Within r²SCAN+D3(BJ), C24H20ClNO2Te2 in P-1, No. 2 is found to have an energy of formation of -0.07 eV/atom. Within PET-MAD-S 1.6 (machine-learned potential), Au2CdSiTe4 in I-42m, No. 121 is found to have an energy of formation of -0.15 eV/atom.